formation of the [CrO$_{2}$(O$_{2}$)(OH)]⁻ anion by H⁺ release from aqueous [CrO$_{2}$(O$_{2}$)(H$_{2}$O)], ligand, in any protonation state: peroxide
functional: PBE0-D3(BJ)/SMD//B3LYP-D4 with no outer waters and a literature proton hydration energy
remark: the same calculation in ωB97M-V/SMD missed its lab check; the method's mean absolute error on like measurements is 4.1 log units
pKa at 25 °C: -2.6

As dangling bond backed by one As atom, one Ga atom and one In atom near the Al$_{2}$O$_{3}$ interface with the As-terminated (001) face of In$_{0.5}$Ga$_{0.5}$As, 1.3 Å into In$_{0.5}$Ga$_{0.5}$As from its As-terminated (001) underside, which forms interface 2 with Al$_{2}$O$_{3}$
functional: HISS
remark: one site in one model; the defect moves or rebonds away from this site; the same calculation in HSE06 failed its lab check on Si and SiC
transition level above valence band of In0.5Ga0.5As (+1/-1): 0.01 eV